Computed values

Mg2HgI4 (R-3m); DFT (LDA); enthalpy of formation -1.2 eV atom⁻¹
Fr2Na3Cl5 (C2/m); PET-MAD-S 1.6 (machine-learned potential); enthalpy of formation -2.1 eV atom⁻¹
MgCuZn (I4mm); rSCAN (remark: doubtful: it includes the strain energy of another functional's geometry); enthalpy of formation -0.1 eV atom⁻¹
CdAlBiS (R3m); DFT-r2SCAN; enthalpy of formation -0.4 eV atom⁻¹
N2Se3O2 (C2/c); HSE06+D3(BJ); enthalpy of formation 0.3 eV atom⁻¹
ordered W0.5Mo0.5SeS (P1); PET-OMat-S+D3(BJ) (machine-learned potential); enthalpy of formation -0.8 eV atom⁻¹
NaBe4Sb3 (R-3m); DFT-r2SCAN; enthalpy of formation 0.1 eV atom⁻¹
KSnBrI2 (P2_1/m); rVV10; enthalpy of formation -1.3 eV atom⁻¹